DFT results

ZrCu2Tl2S4 [C2/m]; PET-MAD-S 1.6 (machine-learned potential); formation energy -0.9 eV per atom